Simulation summary

We ran r2SCAN meta-GGA on a neutral N interstitial in Zr4AlAs in P4/mcc (24-atom cell) and found that its largest host-atom relaxation distance is 0.080 Å.
We ran GW (G₀W₀@PBEsol) on SrCa2TeO6 in R-3, No. 148 and found that its calculated max. energy gap near E_F is 5.576 eV and its calculated gap between the highest occupied and lowest unoccupied levels is 5.576 eV.
We ran HISS on a Mo_Zr center (3-fold site) in Zr3C2Sn MAX phase (1/18 substitution) and found that its DOS near E_F (about ±0.4 eV) is 0.273 states/eV per atom.
We ran HSE06 hybrid DFT on the (10-11) surface of Ru2Pt3 in R-3m (9.4 Å film) (remark: doubtful: it includes the strain energy of another functional's geometry) and found that its surface formation energy is 2.49 J/m^2.
When the (100) surface plane of Ca2CuFeO3Se in P4/nmm, No. 129 (5.7 Å slab) is calculated with DFT (PBEsol), the net magnetization is 0.52 Bohr magnetons per atom.
We ran MACE-MPA-0 (machine-learned potential) on a Cu_Co center (site 1 of 3) in IrCo5Al6 in C2/m, No. 12 (1/15 substitution) and found that its substitutional energy is 0.79 eV.
We ran PET-MAD-S 1.6 (machine-learned potential) on Rh4Pt5 in I4/mmm, No. 139 and found that its min. optical phonon freq. at Γ (imag. as negative) is 100.2 cm-1.
When a neutral V_As center (site 1 of 2) in La4BiAs2Te in P2/m, No. 10 (32-atom supercell) is calculated with BEEF-vdW, the DOS near E_F (about ±0.4 eV) is 0.507 states/eV per atom.